Computed values

Formula & Symmetry & Method & net magnetic moment μ [μB/atom] \\
\hline
NiGa & P6/mmm & r2SCAN & 0.00 \\